Calculated properties

| Compound | Symmetry | Theory | ε′(633 nm) | Absorptive part ε2 of the complex permittivity for 633 nm light |
|---|---|---|---|---|
| MgZrZn6 | Amm2 | r²SCAN | -2.8 | 27 |
| LaNi2Al5 | Immm | r²SCAN | 4.6 | 23 |